Simulation summary

| Formula | Space group | Method | Mass density [g cm⁻³] | Energy relative to the most stable decomposition products [meV/atom] | Cohesive energy Ec [eV atom⁻¹] | N(EF) [per eV per atom] |
|---|---|---|---|---|---|---|
| ZnSn2As2 | R-3m | r2SCAN+rVV10 | 6.67 | 148 | 3.00 | 0.26 |